Calculated properties

Crystal; Space group; System; Method; Remark; Surface energy [J/m2]
CaY4Rh5; P4/mmm; (110) surface, 9.6 Å film; hybrid DFT (HSE06); doubtful: it includes the strain energy of another functional's geometry; 1.3
antifluorite Mg2C(111); -; 12.5 Å thick film; PET-OMAD-S (machine-learned potential); -; 0.9
HfGeO4; P-421m; (100) surface, 9.2 Å film; WC; doubtful: it includes the strain energy of another functional's geometry; 1.2
Y2IrGa3; P63/mmc; (10-10) surface, 9.4 Å film; MACE-MPA-0 (machine-learned potential); -; 1.1
Sc3Zr2Co2(001); No. 12; 22.3 Å thick film; hybrid DFT (HSE06); doubtful: it includes the strain energy of another functional's geometry; 1.6
Ba2TiS3Se(010); No. 71; 12.2 Å thick film; DFT (r2SCAN); -; 0.5
NaAlI4(100); No. 82; 7.1 Å thick film; DFT (r2SCAN); -; 0.0
Ba2AuSi(11-20); No. 160; 4.4 Å thick film; r2SCAN+SOC; doubtful: it includes the strain energy of another functional's geometry; 0.5
Hf5Mn4Fe; P4/mmm; (101) surface, 12.2 Å film; DFT (PBEsol); -; 2.4
CsCu2Cl2I(100); No. 11; 7.1 Å thick film; r2SCAN+SOC; doubtful: it includes the strain energy of another functional's geometry; 0.1
Y3Pt2AgIn3; P-62m; (10-10) surface, 13.3 Å film; hybrid DFT (HSE06); doubtful: it includes the strain energy of another functional's geometry; 1.4
MnAl(101); No. 123; 6.4 Å thick film; DFT (r2SCAN); doubtful: it includes the strain energy of another functional's geometry; 1.7
VMnCoSi(110); No. 216; 5.9 Å thick film; PET-OMat-S (machine-learned potential); -; 2.2
Pd3Au3Cu2(100); No. 71; 5.9 Å thick film; rev-vdW-DF2; doubtful: it includes the strain energy of another functional's geometry; 1.7
TiV3(001); No. 63; 6.3 Å thick film; HSEsol; doubtful: it includes the strain energy of another functional's geometry; 2.5
Pd7Al3(110); No. 12; 15.4 Å thick film; MEAM (force field); -; 1.6
NdIrSi3(100); No. 107; 4.2 Å thick film; DFT (PBEsol); -; 1.6
CmCl3(10-10); No. 176; 12.7 Å thick film; hybrid DFT (HSE06); doubtful: it includes the strain energy of another functional's geometry; 0.1
PdCuZnAl; P4mm; (110) surface, 8.6 Å film; DFT (r2SCAN); -; 1.3
MgHg2SeTe2; Cm; (010) surface, 4.5 Å film; DFT (r2SCAN); -; 0.2
Ca4BiTe2Br(100); No. 139; 9.4 Å thick film; PET-OMAD-S (machine-learned potential); -; 0.3
La2Ni2AsP; P-6m2; (11-20) surface, 8.1 Å film; DFT (PBEsol); -; 1.4
tetragonal FeSi2(001); -; 15.3 Å thick film; hybrid DFT (HSE06); doubtful: it includes the strain energy of another functional's geometry; 2.4
Sr2PdAg(110); No. 225; 10.6 Å thick film; hybrid DFT (HSE06); doubtful: it includes the strain energy of another functional's geometry; 0.5